Simulation summary

Q: What does r²SCAN on HSE06 geometries give for boron at the silicon position adjacent to carbon at the silicon position (B_Si–C_Si) in β-silicon nitride (charge +1, spin 1, about Cs symmetry, nucleus: N with 3 Si at 1.70 to 1.73 Å, 2.59 Å from the atom with the most spin)?
A: The ¹⁴N nuclear quadrupole coupling constant is -1.87 MHz and the net spin within the atom's Voronoi cell is 0.085 electrons.